First-principles data

Mg2MnWO6 [R3, no. 146]
functional: r2SCAN+U
phonon contribution to the Helmholtz free energy (T = 50 K): 70 meV atom⁻¹
phonon contribution to the Helmholtz free energy (T = 100 K): 69 meV atom⁻¹
phonon contribution to the Helmholtz free energy (T = 200 K): 61 meV atom⁻¹
phonon contribution to the Helmholtz free energy (T = 298 K): 47 meV atom⁻¹
phonon contribution to the Helmholtz free energy (T = 600 K): -33 meV atom⁻¹
phonon contribution to the Helmholtz free energy (T = 1000 K): -194 meV atom⁻¹

SrFe(PO4)F2 [P21/c, no. 14]
functional: r2SCAN+U
phonon contribution to the Helmholtz free energy (T = 50 K): 75 meV atom⁻¹
phonon contribution to the Helmholtz free energy (T = 100 K): 73 meV atom⁻¹
phonon contribution to the Helmholtz free energy (T = 200 K): 63 meV atom⁻¹
phonon contribution to the Helmholtz free energy (T = 298 K): 46 meV atom⁻¹
phonon contribution to the Helmholtz free energy (T = 600 K): -41 meV atom⁻¹
phonon contribution to the Helmholtz free energy (T = 1000 K): -210 meV atom⁻¹

RuPSe [P21/c, no. 14]
functional: r²SCAN
phonon contribution to the Helmholtz free energy (T = 50 K): 47 meV atom⁻¹
phonon contribution to the Helmholtz free energy (T = 100 K): 46 meV atom⁻¹
phonon contribution to the Helmholtz free energy (T = 200 K): 35 meV atom⁻¹
phonon contribution to the Helmholtz free energy (T = 298 K): 16 meV atom⁻¹
phonon contribution to the Helmholtz free energy (T = 600 K): -85 meV atom⁻¹
phonon contribution to the Helmholtz free energy (T = 1000 K): -276 meV atom⁻¹

alpha-CuNb2O6
functional: r²SCAN
phonon contribution to the Helmholtz free energy (T = 50 K): 69 meV atom⁻¹
phonon contribution to the Helmholtz free energy (T = 100 K): 68 meV atom⁻¹
phonon contribution to the Helmholtz free energy (T = 200 K): 60 meV atom⁻¹
phonon contribution to the Helmholtz free energy (T = 298 K): 44 meV atom⁻¹
phonon contribution to the Helmholtz free energy (T = 600 K): -38 meV atom⁻¹
phonon contribution to the Helmholtz free energy (T = 1000 K): -203 meV atom⁻¹

PbFeP2O7 [P21/c, no. 14]
functional: r2SCAN+U
phonon contribution to the Helmholtz free energy (T = 50 K): 85 meV atom⁻¹
phonon contribution to the Helmholtz free energy (T = 100 K): 83 meV atom⁻¹
phonon contribution to the Helmholtz free energy (T = 200 K): 72 meV atom⁻¹
phonon contribution to the Helmholtz free energy (T = 298 K): 55 meV atom⁻¹
phonon contribution to the Helmholtz free energy (T = 600 K): -30 meV atom⁻¹
phonon contribution to the Helmholtz free energy (T = 1000 K): -194 meV atom⁻¹

Hf3Pd4Bi2Sb2 [I-42m, no. 121]
functional: r²SCAN
phonon contribution to the Helmholtz free energy (T = 50 K): 23 meV atom⁻¹
phonon contribution to the Helmholtz free energy (T = 100 K): 18 meV atom⁻¹
phonon contribution to the Helmholtz free energy (T = 200 K): -6 meV atom⁻¹
phonon contribution to the Helmholtz free energy (T = 298 K): -41 meV atom⁻¹
phonon contribution to the Helmholtz free energy (T = 600 K): -193 meV atom⁻¹
phonon contribution to the Helmholtz free energy (T = 1000 K): -455 meV atom⁻¹

ZrSe2 [P63mc, no. 186]
functional: r2SCAN+rVV10
phonon contribution to the Helmholtz free energy (T = 50 K): 27 meV atom⁻¹
phonon contribution to the Helmholtz free energy (T = 100 K): 22 meV atom⁻¹
phonon contribution to the Helmholtz free energy (T = 200 K): 1 meV atom⁻¹
phonon contribution to the Helmholtz free energy (T = 298 K): -31 meV atom⁻¹
phonon contribution to the Helmholtz free energy (T = 600 K): -174 meV atom⁻¹
phonon contribution to the Helmholtz free energy (T = 1000 K): -423 meV atom⁻¹

aeschynite-type YCrWO6
functional: r2SCAN+U
phonon contribution to the Helmholtz free energy (T = 50 K): 73 meV atom⁻¹
phonon contribution to the Helmholtz free energy (T = 100 K): 72 meV atom⁻¹
phonon contribution to the Helmholtz free energy (T = 200 K): 65 meV atom⁻¹
phonon contribution to the Helmholtz free energy (T = 298 K): 51 meV atom⁻¹
phonon contribution to the Helmholtz free energy (T = 600 K): -26 meV atom⁻¹
phonon contribution to the Helmholtz free energy (T = 1000 K): -184 meV atom⁻¹

PbTcO3 [Fd-3m, no. 227]
functional: r²SCAN
phonon contribution to the Helmholtz free energy (T = 50 K): 56 meV atom⁻¹
phonon contribution to the Helmholtz free energy (T = 100 K): 52 meV atom⁻¹
phonon contribution to the Helmholtz free energy (T = 200 K): 39 meV atom⁻¹
phonon contribution to the Helmholtz free energy (T = 298 K): 17 meV atom⁻¹
phonon contribution to the Helmholtz free energy (T = 600 K): -89 meV atom⁻¹
phonon contribution to the Helmholtz free energy (T = 1000 K): -285 meV atom⁻¹

Ba2Fe2Ti4O13 [C2/m, no. 12]
functional: r2SCAN+U
phonon contribution to the Helmholtz free energy (T = 50 K): 65 meV atom⁻¹
phonon contribution to the Helmholtz free energy (T = 100 K): 64 meV atom⁻¹
phonon contribution to the Helmholtz free energy (T = 200 K): 55 meV atom⁻¹
phonon contribution to the Helmholtz free energy (T = 298 K): 38 meV atom⁻¹
phonon contribution to the Helmholtz free energy (T = 600 K): -48 meV atom⁻¹
phonon contribution to the Helmholtz free energy (T = 1000 K): -219 meV atom⁻¹

BaAg2SnF8 [P2/m, no. 10]
functional: r²SCAN
phonon contribution to the Helmholtz free energy (T = 50 K): 39 meV atom⁻¹
phonon contribution to the Helmholtz free energy (T = 100 K): 35 meV atom⁻¹
phonon contribution to the Helmholtz free energy (T = 200 K): 16 meV atom⁻¹
phonon contribution to the Helmholtz free energy (T = 298 K): -13 meV atom⁻¹
phonon contribution to the Helmholtz free energy (T = 600 K): -143 meV atom⁻¹
phonon contribution to the Helmholtz free energy (T = 1000 K): -372 meV atom⁻¹

ScP5 [P21/m, no. 11]
functional: r²SCAN
phonon contribution to the Helmholtz free energy (T = 50 K): 53 meV atom⁻¹
phonon contribution to the Helmholtz free energy (T = 100 K): 52 meV atom⁻¹
phonon contribution to the Helmholtz free energy (T = 200 K): 42 meV atom⁻¹
phonon contribution to the Helmholtz free energy (T = 298 K): 23 meV atom⁻¹
phonon contribution to the Helmholtz free energy (T = 600 K): -73 meV atom⁻¹
phonon contribution to the Helmholtz free energy (T = 1000 K): -258 meV atom⁻¹